Relaxed structures from a DFT study of Al on Si's site near the interface of Si3N4 on the polar faces of Al0.25Ga0.75N

They can include metastable forms and reference structures, such as a clean host or a free molecule. Learned potentials proposed many of the starting structures, and made any amorphous part.

A periodic cell (Al21Ga55H21N146Si49, charge -1), relaxed in r2SCAN:
292
Lattice="11.4786 0 0 -0.4415 11.4701 0 -0.3003 -0.2072 23.7841" pbc="T T T"
H 7.268 10.319 0.014
N 10.197 1.202 0.475
N 0.041 6.631 0.541
N 9.174 4.409 0.68
N 6.991 1.981 0.777
N 3.832 2.717 0.834
N 0.749 3.523 0.838
N 6.094 5.029 0.77
N 2.125 8.898 0.832
N 10.562 9.681 0.812
N 4.305 11.079 0.776
N 1.635 0.417 0.938
N 3.102 5.805 0.939
N 8.303 7.371 0.914
N 5.243 8.042 0.902
N 7.467 10.423 0.998
Ga 8.742 2.498 1.241
Ga 10.139 7.858 1.327
Al 9.248 10.969 1.306
Ga 6.536 0.279 1.42
Ga 3.359 0.894 1.431
Al 0.405 1.679 1.351
Ga 5.689 3.189 1.394
Ga 10.951 4.872 1.398
Ga 7.837 5.573 1.446
Al 4.764 6.269 1.446
Ga 1.791 7.048 1.369
Al 0.839 10.188 1.405
Ga 2.579 4.097 1.453
Ga 6.987 8.633 1.535
Ga 3.901 9.33 1.488
N 8.789 2.513 3.247
N 9.226 10.935 3.223
N 0.357 1.752 3.265
N 10.963 4.843 3.308
N 10.101 7.84 3.284
N 0.86 10.073 3.314
N 6.527 0.205 3.364
N 3.49 0.952 3.376
N 5.662 3.318 3.351
N 2.575 4.054 3.398
N 7.825 5.545 3.366
N 4.825 6.326 3.365
N 1.735 7.109 3.364
N 6.947 8.611 3.442
N 3.896 9.317 3.412
Ga 1.683 0.442 3.917
Ga 10.096 1.239 3.939
Ga 6.997 2.011 3.932
Al 3.042 5.825 3.921
Ga 10.545 9.647 3.925
Ga 3.903 2.751 3.984
Ga 0.804 3.515 3.964
Ga 9.201 4.283 3.952
Al 6.087 5.053 3.972
Ga -0.035 6.606 3.988
Ga 8.331 7.341 3.976
Al 5.216 8.075 4.009
Al 2.136 8.853 3.99
Ga 7.455 10.432 3.966
Ga 4.344 11.142 4.029
N 2.999 5.837 5.841
N 1.691 0.455 5.884
N 10.094 1.222 5.886
N 6.986 1.952 5.898
N 3.895 2.745 5.923
N 0.773 3.539 5.914
N 9.25 4.294 5.898
N 6.106 5.037 5.854
N -0.034 6.553 5.934
N 8.334 7.355 5.908
N 5.193 8.123 5.885
N 2.163 8.846 5.888
N 10.532 9.647 5.871
N 7.421 10.451 5.913
N 4.37 11.124 5.975
Al 6.547 0.207 6.535
Ga 8.76 2.491 6.519
Ga 5.668 3.253 6.537
Ga 2.568 4.044 6.524
Al 10.98 4.796 6.522
Ga 7.872 5.553 6.5
Ga 4.774 6.314 6.518
Al 1.72 7.086 6.485
Ga 10.112 7.871 6.534
Ga 6.977 8.64 6.508
Al 3.894 9.36 6.518
Ga 0.827 10.139 6.547
Ga 9.209 10.911 6.546
Ga 3.453 0.957 6.561
Ga 0.381 1.732 6.559
N 6.536 0.208 8.432
N 10.988 4.782 8.413
N 7.825 5.546 8.431
N 1.724 7.077 8.366
N 6.946 8.621 8.446
N 3.926 9.321 8.399
N 3.422 0.993 8.515
N 0.412 1.693 8.519
N 8.755 2.492 8.455
N 5.63 3.276 8.489
N 2.61 3.996 8.479
N 4.827 6.307 8.471
N 10.105 7.907 8.469
N 0.842 10.18 8.508
N 9.208 10.909 8.488
Ga 9.197 4.301 9.035
Ga -0.042 6.596 9.026
Ga 8.316 7.355 9.02
Al 5.223 8.084 9.03
Ga 10.084 1.222 9.13
Ga 6.979 1.987 9.105
Al 3.897 2.745 9.107
Ga 0.839 3.507 9.136
Al 6.106 5.023 9.056
Ga 3.02 5.803 9.091
Ga 2.156 8.841 9.094
Ga 7.429 10.406 9.106
Ga 4.309 11.125 9.072
Al 1.714 0.443 9.159
Ga 10.552 9.695 9.209
N 6.127 4.99 10.945
N -0.022 6.632 10.944
N 8.344 7.375 10.924
N 5.212 8.075 10.91
N 3.9 2.752 11
N 9.188 4.304 10.952
N 2.966 5.824 11.034
N 2.188 8.771 11.033
N 4.256 11.038 11.003
N 1.677 0.439 11.061
N 10.068 1.288 11.061
N 7.035 1.972 11.07
N 0.816 3.488 11.129
N 7.427 10.408 11.054
N 10.548 9.755 11.207
Ga 10.961 4.858 11.531
Ga 6.457 0.158 11.619
Al 0.352 1.689 11.647
Al 8.786 2.565 11.598
Ga 5.663 3.215 11.641
Ga 7.859 5.615 11.587
Ga 4.783 6.264 11.559
Ga 10.101 7.907 11.602
Ga 6.982 8.596 11.562
Al 3.919 9.255 11.605
Ga 3.453 0.947 11.717
Al 1.668 7.056 11.666
Ga 2.603 4.042 11.788
Ga 0.956 10.089 11.843
Ga 9.112 11.038 11.877
H 0.266 1.508 13.227
H 3.6 1.118 13.281
N 6.027 0.001 13.44
N 8.942 2.956 13.395
N 10.781 5.21 13.448
N 6.986 8.279 13.449
N 8.074 5.782 13.499
N 5.018 6.093 13.455
N 1.402 7.123 13.542
N 10.002 7.83 13.5
N 4.091 8.664 13.539
N 8.951 0.05 13.725
N 5.565 3.133 13.734
N 2.951 4.27 13.662
N 1.66 9.808 13.663
H 6.541 3.376 13.948
H -0.03 4.542 13.876
Si 9.138 4.569 13.941
H 4.285 9.609 13.916
Si 8.403 7.425 14.003
Si 5.501 7.605 14.041
Si -0.206 6.839 14.111
Si 4.555 4.646 14.216
H 0.433 2.672 14.302
Si 2.392 8.354 14.265
Si 6.969 11.191 14.438
Si 5.619 1.336 14.483
Si 8.846 1.658 14.513
N 0.528 3.433 14.988
Al 0.948 10.628 15.018
Si 2.161 3.9 15.123
H 9.743 10.449 15.124
N 7.255 1.386 15.159
N 1.464 0.9 15.45
N 9.191 4.351 15.612
N 10.62 10.653 15.592
N 3.359 2.749 15.729
N 8.476 7.889 15.712
N 4.636 0.48 15.792
N 10.076 1.846 15.77
N 5.694 7.65 15.757
N 6.581 10.187 15.77
N -0.381 6.801 15.871
Si 10.593 3.467 16.019
N 4.71 4.838 15.95
N 2.806 8.072 15.982
Si -0.104 0.851 16.162
Si 2.979 1.194 16.172
H 9.063 5.159 16.204
N 1.949 5.258 16.254
Si 7.03 8.608 16.285
Si 4.362 7.939 16.731
Si 4.537 3.347 16.846
Si 9.811 7.598 16.752
N 1.302 10.075 16.813
Si 5.262 10.869 16.761
H 6.423 2.072 16.92
Si 0.498 5.755 17.005
Si 3.444 5.398 17.053
Si -0.315 10.21 17.208
N 4.254 9.575 17.395
N 11.064 4.211 17.468
Si 2.509 9.182 17.455
N 5.706 2.379 17.588
H 6.807 6.055 17.691
N 2.622 1.357 17.837
N 10.307 8.928 17.804
N -0.148 0.333 17.887
N 9.397 6.448 17.944
N 4.046 6.712 17.948
N 6.858 0.124 18.032
N 7.089 8.774 18.005
N 3.499 4.016 18.07
H 2.051 0.623 18.226
N 0.606 6.748 18.449
H 8.766 2.138 18.462
Si 7.926 6 18.645
Si 7.371 10.364 18.733
Si 2.669 2.749 18.809
Si 10.059 3.889 18.906
Si 5.931 1.281 19.003
N 9.63 2.21 18.998
N 8.351 4.437 19.195
Si 10.566 6.517 19.226
N 2.124 8.841 19.212
Si 10.354 0.69 19.286
N 8.973 10.673 19.377
Si 10.107 9.3 19.505
Si 6.498 8.131 19.564
Si 4.269 6.286 19.668
N 4.981 -0.044 19.817
N 1.279 3.033 19.826
Si 1.608 7.271 19.799
N 10.92 4.983 19.938
N 3.778 2.333 20.029
N 5.424 4.915 20.026
N 2.562 5.861 20.138
N 7.497 6.87 20.1
N 4.894 7.928 20.127
N 6.391 2.486 20.233
N 9.902 7.773 20.179
N 6.635 9.759 20.173
Si 7.106 4.053 20.29
N 2.143 0.318 20.385
Si 1.723 10.061 20.44
Si 1.117 4.658 20.471
N -0.026 9.891 20.456
Si 4.892 3.384 20.621
Si 3.774 0.758 20.657
Si 4.782 9.745 20.655
Si 1.126 1.6 20.911
N 10.985 0.939 21.007
H -0.383 10.708 20.968
Si 8.691 7.378 21.322
N 0.705 7.373 21.428
H 0.165 8.237 21.383
N 3.143 9.879 21.54
Si 7.261 10.098 21.768
N 8.366 0.287 22.019
N 7.35 4.325 22.034
N 0.77 4.833 22.187
N 9.543 6.035 22.222
N 8.206 8.751 22.178
N 4.076 0.947 22.339
N 4.515 3.658 22.282
N 5.535 10.154 22.264
H 7.563 0.828 22.362
Si 9.806 1.26 22.373
N 1.667 2.302 22.399
N 10.107 3.04 22.382
H 5.484 6.151 22.402
Si -0.166 6.246 22.503
Si 8.957 4.409 22.688
Si 5.771 4.758 22.8
Si 4.053 10.831 22.81
Si 3.425 2.42 22.895
Si 0.369 3.353 22.898
H 1.901 8.669 23.594
H 10.206 9.449 23.572
H 7.947 7.319 23.687
H 4.972 7.893 23.665

A periodic cell (Al21Ga55H21N146Si49, charge -1), relaxed in r2SCAN:
292
Lattice="11.4786 0 0 -0.4415 11.4701 0 -0.3003 -0.2072 23.7841" pbc="T T T"
H 7.272 10.333 0.016
N 10.188 1.205 0.504
N 0.034 6.63 0.544
N 9.164 4.415 0.676
N 6.989 1.986 0.782
N 3.835 2.721 0.829
N 0.744 3.522 0.849
N 6.084 5.029 0.751
N 2.122 8.9 0.829
N 10.558 9.684 0.815
N 4.304 11.087 0.776
N 1.632 0.42 0.948
N 3.098 5.807 0.937
N 8.299 7.376 0.909
N 5.24 8.045 0.897
N 7.466 10.428 1.003
Ga 8.734 2.51 1.252
Ga 10.136 7.858 1.325
Al 9.245 10.967 1.319
Ga 6.534 0.283 1.42
Ga 3.36 0.9 1.428
Al 0.404 1.683 1.364
Ga 5.686 3.195 1.39
Ga 2.577 4.099 1.449
Ga 10.943 4.875 1.397
Ga 7.826 5.578 1.435
Al 4.761 6.27 1.436
Ga 1.787 7.05 1.365
Al 0.837 10.189 1.404
Ga 6.983 8.636 1.53
Ga 3.9 9.334 1.482
N 9.228 10.937 3.231
N 0.358 1.755 3.273
N 8.789 2.519 3.254
N 5.664 3.324 3.349
N 10.962 4.846 3.308
N 10.102 7.841 3.284
N 0.862 10.073 3.314
N 6.531 0.209 3.366
N 3.494 0.957 3.374
N 2.576 4.057 3.396
N 7.823 5.549 3.36
N 4.825 6.328 3.359
N 1.736 7.11 3.362
N 6.948 8.614 3.439
N 3.899 9.319 3.407
Ga 1.687 0.444 3.911
Ga 10.096 1.242 3.941
Ga 6.997 2.016 3.93
Al 3.044 5.828 3.918
Ga 10.548 9.647 3.925
Ga 3.905 2.757 3.98
Ga 0.806 3.521 3.963
Ga 9.201 4.29 3.952
Al 6.088 5.058 3.97
Ga -0.032 6.609 3.986
Ga 8.331 7.343 3.971
Al 5.218 8.077 4.004
Al 2.14 8.853 3.985
Ga 7.455 10.433 3.966
Ga 4.347 11.143 4.023
N 3.004 5.84 5.841
N 1.7 0.457 5.878
N 10.098 1.226 5.888
N 6.992 1.957 5.898
N 3.902 2.754 5.919
N 0.779 3.544 5.914
N 9.257 4.3 5.9
N 6.111 5.043 5.854
N -0.026 6.554 5.934
N 8.339 7.358 5.906
N 5.197 8.124 5.881
N 2.171 8.845 5.882
N 10.539 9.647 5.871
N 7.427 10.452 5.914
N 4.379 11.125 5.97
Al 6.555 0.211 6.529
Ga 3.465 0.963 6.544
Ga 0.389 1.735 6.548
Ga 8.765 2.499 6.516
Ga 5.675 3.259 6.535
Ga 2.573 4.05 6.525
Al 10.988 4.799 6.526
Ga 7.877 5.557 6.501
Ga 4.776 6.318 6.52
Al 1.726 7.09 6.487
Ga 10.119 7.868 6.53
Ga 6.98 8.64 6.505
Al 3.9 9.361 6.514
Ga 0.838 10.138 6.535
Ga 9.216 10.914 6.54
N 6.552 0.213 8.429
N 11.002 4.782 8.419
N 7.835 5.55 8.434
N 1.733 7.085 8.37
N 6.951 8.621 8.445
N 3.934 9.323 8.395
N 3.447 1.001 8.493
N 0.426 1.691 8.507
N 8.765 2.501 8.454
N 5.642 3.282 8.49
N 2.616 4 8.483
N 4.83 6.312 8.476
N 10.116 7.9 8.465
N 0.858 10.18 8.492
N 9.222 10.912 8.486
Ga 9.21 4.31 9.039
Ga -0.026 6.596 9.037
Ga 8.324 7.359 9.02
Al 5.225 8.088 9.038
Al 1.743 0.443 9.125
Ga 10.1 1.235 9.11
Ga 6.991 1.994 9.103
Al 3.908 2.752 9.098
Ga 0.847 3.498 9.143
Al 6.113 5.032 9.057
Ga 3.021 5.809 9.104
Ga 2.166 8.849 9.108
Ga 7.44 10.403 9.088
Ga 4.322 11.126 9.051
Ga 10.574 9.686 9.18
N 6.134 5.003 10.944
N 8.352 7.383 10.923
N 5.211 8.085 10.922
N 1.753 0.437 11.005
N 3.914 2.758 10.995
N 9.208 4.312 10.962
N 2.959 5.825 11.049
N -0.002 6.63 10.958
N 2.195 8.791 11.045
N 7.452 10.404 11.048
N 4.287 11.04 10.984
N 10.086 1.302 11.052
N 7.053 1.977 11.074
N 0.816 3.451 11.139
N 10.571 9.743 11.172
Ga 10.993 4.851 11.539
Ga 6.482 0.153 11.595
Al 8.802 2.579 11.589
Ga 5.676 3.232 11.646
Ga 7.867 5.624 11.582
Ga 4.779 6.268 11.568
Ga 10.114 7.9 11.605
Ga 6.984 8.591 11.575
Al 3.919 9.268 11.63
Ga 3.504 0.951 11.655
Al 0.409 1.62 11.657
Al 1.683 7.088 11.703
Ga 9.17 11.022 11.733
Ga 2.588 4.033 11.789
Ga 0.959 10.125 11.879
H 3.847 1.143 13.298
N 6.035 -0.07 13.401
N 0.381 1.026 13.367
N 8.94 2.965 13.408
N 10.84 5.196 13.472
N 8.09 5.783 13.485
N 4.962 6.094 13.466
N 9.994 7.818 13.498
N 6.96 8.263 13.457
N 1.396 7.245 13.566
N 4.053 8.715 13.569
H 10.902 1.071 13.685
N 5.508 3.144 13.679
N 2.872 4.231 13.668
N 1.584 9.971 13.716
N 8.946 0.04 13.835
H 0.005 4.511 13.89
Si 9.171 4.597 13.937
H 4.308 9.653 13.928
H 6.462 3.375 13.969
Si 8.395 7.425 14.012
Si 5.452 7.61 14.049
Si -0.185 6.872 14.129
Si 4.486 4.624 14.195
Si 2.316 8.534 14.326
Si 5.416 1.265 14.402
H 0.413 2.436 14.39
H 9.249 11.012 14.352
Si 6.879 11.183 14.49
Al 1.287 -0.075 14.568
Si 8.657 1.775 14.578
N 7.101 1.396 15.095
N 0.491 3.211 15.094
Si 2.12 3.771 15.139
N 9.22 4.414 15.602
N 3.306 2.575 15.67
N 8.479 7.883 15.717
N 10.798 10.912 15.657
N 4.659 0.365 15.8
N 5.665 7.643 15.763
N 6.604 10.17 15.808
N 9.752 1.918 15.937
N 4.644 4.733 15.921
N -0.367 6.81 15.877
N 2.746 8.187 16.037
Si 2.895 0.924 16.092
Si 10.557 3.461 16.071
N 1.911 5.195 16.223
H 9.104 5.233 16.183
Si 7.027 8.574 16.302
Si 10.7 0.732 16.527
Si 9.855 7.664 16.746
Si 4.322 7.926 16.739
Si 4.432 3.224 16.804
Si 5.273 10.833 16.794
H 6.344 2.015 16.89
Si 3.417 5.338 17.024
Si 0.493 5.746 17.009
Si -0.075 10.315 17.175
N 1.546 10.422 17.152
N 11.03 4.199 17.509
N 4.337 9.52 17.483
N 5.639 2.315 17.57
Si 2.578 9.255 17.554
N 2.444 1.399 17.732
H 6.821 6.073 17.68
N 10.451 9.014 17.733
N 9.415 6.502 17.933
N 4.011 6.663 17.917
N 3.444 3.967 18.033
N 7.118 8.748 18.021
N 6.881 0.111 18.051
N 11.224 0.362 18.058
H 2.068 0.609 18.231
N 0.624 6.728 18.455
Si 7.948 6.025 18.625
Si 2.594 2.72 18.77
Si 7.367 10.334 18.759
H 8.607 2.177 18.86
Si 5.908 1.263 18.989
Si 10.039 3.883 18.953
N 9.58 2.211 19.142
N 8.341 4.452 19.177
Si 10.579 6.521 19.221
N 2.169 8.79 19.273
Si 10.159 9.31 19.445
N 8.951 10.628 19.442
Si 10.27 0.676 19.477
Si 4.251 6.261 19.642
Si 6.489 8.105 19.57
N 4.965 -0.064 19.812
Si 1.62 7.239 19.82
N 1.244 3.007 19.854
N 3.757 2.305 19.966
N 5.409 4.9 19.994
N 10.911 4.991 19.957
N 2.559 5.818 20.149
N 7.507 6.859 20.102
N 9.91 7.794 20.145
N 4.885 7.89 20.122
N 6.38 2.487 20.202
N 6.609 9.732 20.185
Si 7.079 4.072 20.267
N 2.135 0.305 20.395
Si 1.732 10.042 20.446
Si 1.107 4.64 20.483
N -0.007 9.873 20.455
Si 3.764 0.751 20.646
Si 4.865 3.366 20.574
Si 4.773 9.723 20.661
Si 1.122 1.577 20.942
H -0.377 10.647 21.017
N 10.984 0.895 21.113
Si 8.707 7.391 21.303
N 0.701 7.354 21.434
H 0.171 8.225 21.373
N 3.145 9.871 21.559
Si 7.259 10.087 21.772
N 8.358 0.288 22.031
N 7.339 4.325 22.017
N 4.501 3.648 22.245
N 0.763 4.824 22.2
N 9.54 6.04 22.216
N 8.21 8.746 22.183
H 7.542 0.832 22.336
N 4.08 0.949 22.328
N 5.535 10.146 22.273
Si 9.792 1.258 22.437
N 1.667 2.295 22.418
N 10.098 3.037 22.401
H 5.46 6.141 22.378
Si -0.172 6.239 22.503
Si 8.946 4.414 22.679
Si 5.756 4.75 22.775
Si 4.055 10.834 22.807
Si 3.424 2.418 22.889
Si 0.363 3.347 22.909
H 1.899 8.672 23.591
H 10.196 9.452 23.575
H 7.947 7.33 23.681
H 4.971 7.898 23.66

A periodic cell (Al21Ga55H21N146Si49, charge -1), relaxed in r2SCAN:
292
Lattice="11.4786 0 0 -0.4415 11.4701 0 -0.3003 -0.2072 23.7841" pbc="T T T"
H 7.214 10.35 0.022
N 10.187 1.211 0.495
N 0.014 6.619 0.571
N 9.152 4.416 0.692
N 6.985 1.994 0.787
N 3.828 2.738 0.848
N 6.077 5.045 0.771
N 2.119 8.902 0.823
N 10.555 9.682 0.805
N 4.314 11.109 0.809
N 1.632 0.423 0.945
N 0.733 3.525 0.853
N 3.09 5.813 0.946
N 8.289 7.378 0.913
N 5.232 8.053 0.896
N 7.458 10.435 1
Ga 8.731 2.511 1.248
Ga 10.126 7.858 1.323
Al 9.241 10.967 1.298
Ga 6.539 0.296 1.438
Ga 3.356 0.911 1.429
Al 0.4 1.683 1.356
Ga 5.684 3.204 1.393
Ga 10.93 4.872 1.407
Ga 7.82 5.583 1.446
Al 4.751 6.28 1.441
Ga 1.775 7.053 1.358
Al 0.834 10.189 1.39
Ga 2.563 4.106 1.453
Ga 6.976 8.643 1.522
Ga 3.893 9.343 1.474
N 9.223 10.93 3.215
N 0.352 1.748 3.266
N 8.785 2.512 3.252
N 10.954 4.834 3.315
N 10.094 7.834 3.28
N 0.857 10.066 3.302
N 6.532 0.208 3.376
N 3.489 0.953 3.375
N 5.662 3.319 3.352
N 2.57 4.05 3.396
N 7.819 5.541 3.366
N 4.822 6.323 3.36
N 1.729 7.103 3.357
N 6.944 8.609 3.432
N 3.895 9.314 3.401
Ga 1.682 0.437 3.894
Ga 10.091 1.233 3.926
Ga 6.996 2.014 3.932
Al 3.039 5.82 3.905
Ga 10.541 9.639 3.906
Ga 3.901 2.752 3.974
Ga 0.8 3.512 3.954
Ga 9.195 4.279 3.952
Al 6.083 5.051 3.967
Ga -0.04 6.599 3.973
Ga 8.324 7.336 3.962
Al 5.215 8.071 3.993
Al 2.135 8.844 3.97
Ga 7.454 10.425 3.955
Ga 4.344 11.137 4.011
N 6.109 5.024 5.849
N 3.004 5.818 5.826
N 1.697 0.442 5.862
N 10.094 1.209 5.873
N 6.993 1.944 5.899
N 3.902 2.738 5.912
N 0.778 3.527 5.902
N 9.251 4.28 5.9
N -0.034 6.533 5.919
N 8.331 7.337 5.895
N 5.199 8.106 5.869
N 2.17 8.825 5.866
N 10.528 9.629 5.853
N 7.424 10.435 5.903
N 4.379 11.11 5.957
Al 6.555 0.195 6.514
Ga 3.465 0.946 6.523
Ga 0.384 1.721 6.523
Ga 8.768 2.478 6.514
Ga 5.673 3.242 6.529
Ga 2.571 4.028 6.511
Al 10.986 4.777 6.512
Ga 7.873 5.537 6.493
Ga 4.774 6.298 6.501
Al 1.721 7.062 6.455
Ga 10.11 7.845 6.504
Ga 6.98 8.623 6.488
Al 3.903 9.345 6.486
Ga 0.831 10.118 6.497
Ga 9.21 10.899 6.521
N 1.727 7.035 8.333
N 6.555 0.192 8.416
N 11.001 4.746 8.405
N 7.831 5.52 8.428
N 10.102 7.861 8.436
N 6.956 8.595 8.429
N 3.945 9.298 8.364
N 0.847 10.144 8.447
N 3.448 0.973 8.472
N 0.422 1.673 8.476
N 8.777 2.469 8.457
N 5.645 3.256 8.486
N 2.617 3.965 8.47
N 4.832 6.28 8.456
N 9.212 10.892 8.467
Ga 9.211 4.283 9.027
Ga -0.038 6.561 9.001
Ga 8.317 7.326 9.012
Al 5.232 8.055 9.002
Ga 2.167 8.804 9.017
Ga 4.326 11.103 9.026
Al 1.731 0.417 9.066
Ga 10.118 1.201 9.104
Ga 6.999 1.971 9.09
Al 3.911 2.72 9.087
Ga 0.85 3.467 9.135
Al 6.112 5.005 9.051
Ga 3.026 5.773 9.073
Ga 10.555 9.644 9.12
Ga 7.433 10.376 9.072
N 1.716 0.394 10.924
N 9.211 4.28 10.948
N 6.134 4.974 10.948
N -0.028 6.586 10.918
N 8.337 7.339 10.921
N 5.224 8.042 10.88
N 2.204 8.717 10.936
N 3.925 2.72 10.985
N 2.971 5.783 11.018
N 7.436 10.371 11.038
N 4.302 11.007 10.96
N 10.12 1.244 11.065
N 7.077 1.959 11.064
N 0.828 3.417 11.142
N 10.535 9.683 11.098
Ga 10.993 4.813 11.533
Al 3.917 9.227 11.519
Ga 6.48 0.142 11.585
Ga 3.471 0.89 11.637
Al 8.841 2.542 11.572
Ga 5.684 3.197 11.619
Ga 7.871 5.58 11.592
Ga 4.781 6.247 11.557
Al 1.664 7.023 11.617
Ga 10.097 7.855 11.592
Ga 6.976 8.552 11.568
Al 0.424 1.584 11.677
Ga 0.938 10.05 11.656
Ga 9.16 10.96 11.693
Ga 2.615 4.004 11.779
H 3.609 1.017 13.2
N 6.172 0.085 13.43
N 9.116 2.913 13.369
N 4.017 8.739 13.436
N 0.725 1.186 13.463
H 1.701 1.524 13.462
N 10.837 5.181 13.463
N 8.087 5.713 13.513
N 4.968 6.127 13.466
N 1.38 7.118 13.48
N 9.96 7.787 13.491
N 6.944 8.244 13.465
N 1.397 9.805 13.459
N 5.631 3.182 13.741
N 2.94 4.232 13.662
N 9.128 -0.05 13.784
H 4.203 9.672 13.839
H 6.58 3.539 13.92
H 0.015 4.503 13.885
Si 9.213 4.543 13.946
Si 8.365 7.38 14.031
Si 5.4 7.664 14.049
Si -0.207 6.841 14.109
Si 2.249 8.479 14.086
Si 4.528 4.666 14.218
H 9.391 10.871 14.299
H 0.463 2.444 14.415
Al 0.743 11.146 14.429
Si 5.835 1.455 14.484
Si 8.982 1.695 14.527
Si 7.042 11.192 14.471
N 7.444 1.411 15.116
N 0.55 3.294 15.068
Si 2.144 3.87 15.137
N 9.257 4.293 15.608
N 2.135 11.257 15.609
N 3.331 2.696 15.709
N 8.414 7.845 15.742
N -0.566 10.713 15.718
N 5.498 7.806 15.769
N 2.624 8.395 15.796
N 6.7 10.228 15.813
N 5.023 0.738 15.853
N 10.039 1.807 15.913
N 4.678 4.838 15.948
N -0.39 6.818 15.866
Si 10.66 3.429 16.091
Si 3.334 1.109 16.22
H 9.083 5.088 16.211
N 1.936 5.293 16.201
Si 6.961 8.59 16.304
Si 10.893 0.576 16.563
Si 2.407 9.923 16.613
Si 4.112 8.145 16.748
Si 9.822 7.647 16.762
Si 5.412 10.99 16.777
Si 4.503 3.368 16.862
H 6.454 2.226 17.047
Si 3.415 5.442 17.038
Si 0.501 5.79 17.023
N 4.118 9.851 17.205
Si 0.129 10.098 17.257
N 11.078 4.221 17.513
N 5.71 2.501 17.689
H 6.809 6.067 17.69
N 2.667 1.382 17.793
N 10.451 8.961 17.793
N 9.398 6.476 17.939
N 3.916 6.815 17.898
N 7.012 8.808 18.018
N 6.903 0.191 18.096
N -0.017 0.252 18.098
N 3.439 4.054 18.051
H 2.323 0.586 18.315
N 0.618 6.733 18.474
H 8.734 2.104 18.647
Si 7.934 6.013 18.641
Si 2.658 2.766 18.814
Si 7.371 10.376 18.781
Si 10.066 3.887 18.944
N 9.681 2.18 19.009
Si 5.912 1.327 19.073
N 8.347 4.438 19.198
Si 10.575 6.522 19.225
Si 10.37 0.66 19.443
N 8.978 10.66 19.394
N 2.052 8.856 19.475
Si 10.169 9.315 19.509
Si 4.188 6.345 19.647
Si 6.473 8.141 19.586
N 4.987 -0.028 19.854
N 1.284 3.039 19.851
Si 1.579 7.333 19.878
N 3.8 2.328 20.003
N 5.383 4.951 20
N 10.905 4.991 19.969
N 7.492 6.883 20.097
N 4.864 7.957 20.127
N 2.531 5.878 20.176
N 9.9 7.783 20.159
N 6.63 9.762 20.205
N 6.388 2.523 20.295
Si 7.081 4.102 20.297
N 2.135 0.323 20.422
Si 1.116 4.688 20.489
Si 4.867 3.424 20.624
N -0.094 9.913 20.627
Si 1.679 10.042 20.575
Si 3.766 0.758 20.693
Si 4.752 9.762 20.705
Si 1.139 1.611 20.949
N 10.988 0.966 21.097
H -0.487 10.693 21.149
Si 8.699 7.396 21.317
N 0.649 7.355 21.517
H 0.14 8.241 21.471
N 3.161 9.949 21.652
Si 7.269 10.106 21.791
N 8.371 0.307 22.02
N 7.32 4.373 22.043
N 0.749 4.836 22.208
N 9.514 6.044 22.241
N 8.213 8.757 22.192
H 7.548 0.857 22.294
N 4.478 3.709 22.28
N 5.559 10.186 22.302
N 4.1 1 22.364
Si 9.791 1.286 22.424
N 1.668 2.323 22.429
N 10.078 3.058 22.408
H 5.452 6.191 22.41
Si -0.202 6.24 22.533
Si 8.928 4.429 22.699
Si 5.744 4.797 22.799
Si 4.082 10.884 22.849
Si 3.42 2.457 22.91
Si 0.354 3.364 22.913
H 1.897 8.668 23.585
H 10.197 9.441 23.565
H 7.94 7.322 23.684
H 4.958 7.899 23.659
